rev-vdW-DF2//r2SCAN+rVV10 run on hydroxylated monoclinic HfO2 (001) with a bridging OH density of 7.6 nm⁻², reaction O-TaCl4* + H2O → O-TaCl3(OH)* + HCl (co-reactant's ligand exchange; following O-H* + TaCl5 → O-TaCl4* + HCl; the grafted Ta is bonded to two O of the surface), 1.06 nm² supercell (remark: r2SCAN+rVV10 missed its lab check on barriers; a higher saddle may lie on the way; other bonds change too; the barrier may be largely the molecule's release from another site; the path ends above the lowest product, and the step's own rise may be far lower) finished: overall kinetic barrier (largest E_later − E_earlier over all pairs of states, counting desorption) = 1.32 eV